DFT results

Crystal, Symmetry, System, Functional, Remark, Seebeck coefficient at 600 K (doping 1e+18 per cm³) [μV/K], Seebeck coefficient at 600 K (doping 1e+19 per cm³) [μV/K], Seebeck coefficient at 600 K (doping 1e+20 per cm³) [μV/K], Seebeck coefficient at 600 K (doping 1e+21 per cm³) [μV/K]
monoclinic GeP, C2/m, holes, r2SCAN + spin-orbit coupling, "The undoped crystal's own electrons and holes change the coefficient by 10 μV/K or more up to 10¹⁹ per cm³ at 900 K, and the second set's often at heavier doping and lower temperature too. Those values hang on the gap, and on giving electrons and holes the same relaxation time. r2SCAN usually makes a gap too narrow. HSE06 gives these bands a gap of 1.10 eV", 551, 359, 172, 38